First-principles data

compound; space group; system; theory; remark; E_rel (reference: P3̄m1 ordering, 0% unlike pairs) [meV/atom]
AlNbHfC; P6̄m2; -; PW91; doubtful: it includes the strain energy of another functional's geometry; -17.25
AlVHfC; P6̄m2; P3m1-ordered, unlike-pair fraction 0%; r2SCAN; doubtful: it includes the strain energy of another functional's geometry; 5.482